| compound | space group | system | theory | remark | formation energy from the elements [eV/atom] |
|---|---|---|---|---|---|
| tetragonal ordered Tl2Se2.5Te0.5 | No. 87 | - | MS1 | doubtful: it includes the strain energy of another functional's geometry | -0.18 |
| monoclinic PtZnLa2O6 | No. 14 | - | MACE-MPA-0 (machine-learned potential) | - | -2.36 |
| tetragonal Pt5ScSb | No. 123 | - | DFT (r2SCAN) | - | -0.82 |
| HfScZn4 | P63mc | - | DFT-PBEsol | - | -0.28 |
| tetragonal MoSc2O6 | No. 121 | - | WC | - | -3.03 |
| Nb2FeIr2CoAl2 | P-4m2 | - | DFT-PBEsol | - | -0.52 |
| Zn2Cd2S2SeTe | Ama2 | - | GAM | - | -0.48 |
| cubic Au3Mo4O12 | No. 204 | - | DFT (r2SCAN) | - | -1.41 |
| monoclinic V6Ti2C4AsP3 | No. 8 | - | SevenNet-0 (machine-learned potential) | - | -0.79 |
| YCuAlGa | Cmc21 | - | hybrid DFT (HSE06) | - | -0.53 |
| rhombohedral IrCo3Nb2 | No. 166 | - | MS-B86bl | - | -0.23 |
| rhombohedral Ga4BP5 | No. 160 | - | PET-OMat-S (machine-learned potential) | - | -0.27 |
| tetragonal VZrF6 | No. 139 | - | rSCAN | doubtful: it includes the strain energy of another functional's geometry | -3.70 |
| VTi5Al2 | R-3m | - | DFT (r2SCAN) | doubtful | -0.26 |
| monoclinic Zn3Ni7 | No. 12 | - | DFT-PBEsol | - | -0.15 |
| tetragonal Pt4Fe5 | No. 139 | in the ferromagnetic phase | DFT-PBEsol | - | -0.12 |
| monoclinic ZrHfSi2O8 | No. 6 | - | DFT-PBEsol | - | -3.10 |
| rhombohedral thallium(I) hexafluoroantimonate | No. 166 | starting from the C2/m structure | hybrid DFT (HSE06) | - | -2.36 |
| rhombohedral Ga4NiRu3 | No. 166 | - | DFT (r2SCAN) | - | -0.39 |
| rhombohedral AgF2H | No. 166 | - | DFT (r2SCAN) | - | -1.41 |
| rhombohedral V4Cu3KO12 | No. 148 | - | PBE+U | - | -1.91 |
| orthorhombic Hf2SiGeO8 | No. 51 | - | N12 | doubtful: it includes the strain energy of another functional's geometry | -2.74 |
| cubic GaFeMn6O2 | No. 225 | - | DFT-PBEsol | - | -0.30 |
| B6As5Sb | Pm | - | MACE-MPA-0+D3(BJ) (machine-learned potential) | - | 0.06 |
| WCrO6 | P4/nmm | - | DFT (r2SCAN) | - | -1.76 |
| orthorhombic CuAuLu2 | No. 26 | - | PBEsol+D3(BJ) | doubtful: it includes the strain energy of another functional's geometry | -0.52 |
| ZrBr2Cl | Amm2 | - | rev-vdW-DF2 | - | -1.75 |
| hexagonal MgGe2 | No. 191 | - | RPA@r2SCAN | doubtful: it includes the strain energy of another functional's geometry | 0.16 |
| orthorhombic Al2InScN4 | No. 65 | - | DFT (r2SCAN) | - | -1.03 |
| hexagonal PtCo6Rh | No. 187 | - | rVV10 | doubtful: it includes the strain energy of another functional's geometry | -0.01 |
| tetragonal HfLu2N2S2 | No. 139 | - | DFT-PBEsol | - | -1.73 |
| rhombohedral NbBaP2 | No. 166 | - | PET-OMAD-S (machine-learned potential) | - | -0.82 |